Calculated properties

## VFe5Pd2 (I4/mmm, no. 139)
r²SCAN results
remark: doubtful
magnetic moment per atom: 1.43 μB/atom